Computed values

We ran DFT (LDA) on the W-Mo-Cr compound WMo2Cr (#123) and found that its lowest optical phonon frequency at Γ (imaginary shown as negative) is 148.0 cm^-1.

When NiAs-type AuSn (-0.5% uniaxial strain along [11-20]) is calculated with DFT-HSE06 (remark: doubtful: differences from other cells or methods may come from unequal k-meshes, smearings or other settings; without LO-TO splitting), the highest optical phonon frequency at Γ is 157 cm^-1.

We ran PBEsol+DMFT on TaCo2Al (Fm-3m) (-0.75% uniaxial strain along [110]) and found that its theoretical band-gap energy is 0.0 eV.

When Sn3Ge3S3Te2Se (#8) is calculated with DFT-PBEsol, the Voigt–Reuss–Hill shear modulus is 27.19 GPa, the VRH Young's modulus is 67.73 GPa, the maximum zone-centre vibrational frequency of the computational cell is 201.5 cm^-1, the alloy formation enthalpy from the R3m parent compounds SnGeSTe and SnGeSSe is 2.981 meV per atom, the Poisson's ratio (Voigt–Reuss–Hill average) is 0.246 and the longitudinal sound speed in the polycrystalline material is 3.760 km/s.

We ran AM05 on the Ti-Mo compound TiMo3 (#123) and found that its theoretical band-gap energy is 0.0 eV.

When the Pd-Pt compound Pd5Pt (#123) (on the lattice of Pd5Ni) is calculated with vdW-DF-cx, the N(E) within ~0.2 eV of EF is 1.958 states/eV per atom.

We ran r2SCAN-L on In2Al2N3As (Pm) (remark: doubtful: it includes the strain energy of another functional's geometry) and found that its formation energy from the elements is -0.5 eV atom⁻¹.

When the Hf-Ru-Pd-Ga compound HfRuPdGa (#119) is calculated with TM, the cell volume per atom is 15 Å3/atom.